Computed values

bare W(110), reaction C5H13O2Si* + H2 → C5H14O2Si + H* at a full inhibitor layer of trimethoxy(propyl)silane (bound by Si(nPr)(OMe)3 → SiC5H13O2* + CH2O* + ½ H2; 2.0 per nm²), 1.48 nm² cell, gas at 10 Pa by transition-state theory on optB88-vdW//r²SCAN+rVV10 (remark: r2SCAN+rVV10 missed its lab check on layers' densities and losses; a higher saddle may lie on the way; the loss may only thin the layer; the reference surface relaxed to a lower form) => common logarithm of the net per-site reaction rate in s⁻¹ at 150 °C, competition from other reactions ignored -5.9, common logarithm of the net per-site reaction rate in s⁻¹ at 250 °C, competition from other reactions ignored -2.5, common logarithm of the net per-site reaction rate in s⁻¹ at 350 °C, competition from other reactions ignored -0.5, common logarithm of the net per-site reaction rate in s⁻¹ at 450 °C, competition from other reactions ignored 0.8
a-SiO2 (4.1 OH/nm²), reaction O-H* + SiH2(NEt2)2 → O-SiH2(NEt2)* + HNEt2 (SiH2(NEt2)2 = bis(diethylamino)silane), cell footprint 1.45 nm², gas pressure set to 10 Pa by transition-state theory on rev-vdW-DF2//r²SCAN+rVV10 (remark: this method missed its lab check on sticking probabilities; one patch of a glass that a learned potential made; the reference surface relaxed to a lower form; the slab has a lower form) => common logarithm of the net per-site reaction rate in s⁻¹ at 150 °C, competition from other reactions ignored 3.9, common logarithm of the net per-site reaction rate in s⁻¹ at 250 °C, competition from other reactions ignored 2.5, common logarithm of the net per-site reaction rate in s⁻¹ at 350 °C, competition from other reactions ignored 1.5, common logarithm of the net per-site reaction rate in s⁻¹ at 450 °C, competition from other reactions ignored 0.7
bare NiAl(110) slab, reaction aniline → C6H6N* + H* (by C-H scission), cell footprint 0.92 nm², gas pressure set to 10 Pa by transition-state theory on rev-vdW-DF2//r²SCAN+rVV10 (remark: this method missed its lab check on sticking probabilities; assumes that the H is carried off; with estimated vibrations) => common logarithm of the net per-site reaction rate in s⁻¹ at 150 °C, competition from other reactions ignored -3.0, common logarithm of the net per-site reaction rate in s⁻¹ at 250 °C, competition from other reactions ignored -2.6, common logarithm of the net per-site reaction rate in s⁻¹ at 350 °C, competition from other reactions ignored -2.3, common logarithm of the net per-site reaction rate in s⁻¹ at 450 °C, competition from other reactions ignored -2.0
bare TiN(100) slab, reaction iPrOH → C3H7O* + H* (by C-H scission, with the H going to the surface's N; iPrOH = isopropanol), cell footprint 1.16 nm², gas pressure set to 10 Pa by transition-state theory on r²SCAN+rVV10 (remark: this method missed its lab check on sticking probabilities; its electronic state is in doubt; the product can fall back, so it assumes a further step that takes 1 s; with estimated vibrations) => common logarithm of the net per-site reaction rate in s⁻¹ at 150 °C, competition from other reactions ignored -14.2, common logarithm of the net per-site reaction rate in s⁻¹ at 250 °C, competition from other reactions ignored -13.9, common logarithm of the net per-site reaction rate in s⁻¹ at 350 °C, competition from other reactions ignored -13.7, common logarithm of the net per-site reaction rate in s⁻¹ at 450 °C, competition from other reactions ignored -13.5
amorphous Si3N4 surface with 4.3 NH2 nm⁻² and 4.3 NH nm⁻², reaction N-H* + Hf(NMe2)4 → N-Hf(NMe2)3* + HNMe2 (Hf(NMe2)4 = tetrakis(dimethylamido)hafnium) at a full inhibitor layer of pivalic acid (bound by tBuCOOH + NH2* → C5H9O2* + NH3; 3.4 per nm²), less one molecule per cell,, cell footprint 1.16 nm², gas pressure set to 10 Pa by transition-state theory on rev-vdW-DF2//r²SCAN+rVV10 (remark: not checked against measurements; its edge-sharing tetrahedra may be unusually reactive; one patch of a glass that a learned potential made; the slab has a lower form; with estimated vibrations) => common logarithm of the net per-site reaction rate in s⁻¹ at 150 °C, competition from other reactions ignored -31.3, common logarithm of the net per-site reaction rate in s⁻¹ at 250 °C, competition from other reactions ignored -26.6, common logarithm of the net per-site reaction rate in s⁻¹ at 350 °C, competition from other reactions ignored -23.4
a-HfO2 (6.7 OH/nm²), reaction [I]* + HfCp(NMe2)3 → NMe2* + [I]Hf(C5H5)(NMe2)2 (HfCp(NMe2)3 = (cyclopentadienyl)tris(dimethylamido)hafnium) at a full inhibitor layer of iodoethane (bound by EtI → C2H5* + I*; 1.7 per nm²), less one molecule per cell,, cell footprint 1.19 nm², gas pressure set to 10 Pa by transition-state theory on r²SCAN+rVV10 (remark: not checked against measurements; in the adsorbed product the ligand only bridges to the surface; one patch of a glass that a learned potential made; other bonds change too; with estimated vibrations) => common logarithm of the net per-site reaction rate in s⁻¹ at 150 °C, competition from other reactions ignored -8.2, common logarithm of the net per-site reaction rate in s⁻¹ at 250 °C, competition from other reactions ignored -7.1, common logarithm of the net per-site reaction rate in s⁻¹ at 350 °C, competition from other reactions ignored -6.5
a-Ta2O5 (4.7 OH/nm²), reaction [C5H7O2]* + Hf(NMe2)4 → NMe2* + [C5H7O2]Hf(NMe2)3* (Hf(NMe2)4 = tetrakis(dimethylamido)hafnium) at a full inhibitor layer of acetylacetone (enol) (bound by Hacac + OH* → C5H7O2* + H2O; 3.1 per nm²), cell footprint 1.27 nm², gas pressure set to 10 Pa by transition-state theory on HSE06-D3(BJ)//r²SCAN+rVV10 (remark: not checked against measurements; a product has no bond to the surface, and might desorb; an unconfirmed saddle; one patch of a glass that a learned potential made; other bonds change too; the slab has a lower form; with estimated vibrations) => common logarithm of the net per-site reaction rate in s⁻¹ at 150 °C, competition from other reactions ignored -21.2, common logarithm of the net per-site reaction rate in s⁻¹ at 250 °C, competition from other reactions ignored -18.4, common logarithm of the net per-site reaction rate in s⁻¹ at 350 °C, competition from other reactions ignored -16.6
bare Ru(0001), reaction HfCp(NMe2)3 → C11H22HfN3* + H* (by C-H scission; HfCp(NMe2)3 = (cyclopentadienyl)tris(dimethylamido)hafnium) at a full inhibitor layer of 1,2,4-triazole (bound by triazole → C2H3N3*; 3.8 per nm²), less one molecule per cell,, 1.57 nm² cell, gas at 10 Pa by transition-state theory on optB88-vdW//r²SCAN+rVV10 (remark: not checked against measurements; assumes that the H is carried off; with estimated vibrations) => common logarithm of the net per-site reaction rate in s⁻¹ at 150 °C, competition from other reactions ignored -1.3, common logarithm of the net per-site reaction rate in s⁻¹ at 250 °C, competition from other reactions ignored -2.3, common logarithm of the net per-site reaction rate in s⁻¹ at 350 °C, competition from other reactions ignored -3.0